Computed values

r2SCAN run on Ga3Al2N2As3 (Cm), neutral As interstitial, 40-atom cell finished: computed gap between filled and empty levels = 0.048 eV
PET-MAD-S 1.6 (machine-learned potential) run on Zr6N5 (C2/m), (110) surface, 4.6 Å film finished: surface energy = 2.46 J/m²